Calculated properties

Compound & System & Functional & Remark & ε(+6/+5) − E$_{VBM}$, a-InGaZnO$_4$ [eV] & ε(+6/0) − E$_{VBM}$, a-InGaZnO$_4$ [eV] \\
\hline
N on O's site with added H near the interface of amorphous SiO2 on amorphous InGaZnO4 (model 2) & 1.5 Å into the amorphous InGaZnO4 from interface 1 & DFT (r2SCAN) & one site in one model; the glass itself may hold the carrier; the passivant doesn't stay bonded at the defect; a nearby site is lower; a lower state of another sort isn't counted; includes a wider rearrangement of the stack; an unsure charge correction; its depth differs with its charge; the same calculation in HSE06 missed its lab check & 0.69 & 0.68 \\